InSbTe₃ [R3m] was studied in HSE06+D3, where its formation energy equals -0.2 eV/atom. SrNiSn₃ [I4mm] was studied in DFT (r2SCAN), where its formation energy equals -0.4 eV/atom.